{"compound": "Ag₂CuAl", "space_group": "C2/c", "method": "PBEsol+D3", "remark": "doubtful: it includes the strain energy of another functional's geometry", "formation energy [eV/atom]": -0.14}
{"compound": "Fe5Co2PdNi2", "space_group": "P4/mmm", "method": "PET-OMat-S (machine-learned potential)", "formation energy [eV/atom]": 0.01}